First-principles data

Formula  Symmetry  Method  Formation energy [eV per atom]
pyrochlore Y2Ge2O7  Fd-3m  PBE0  -2.72